Simulation summary

LiBiO3 [R-3c], point defect N_O, 8.33% N by PBE -> total magnetization of the cell 1 μ_B, maximum site-projected spin moment 0.652 μ_B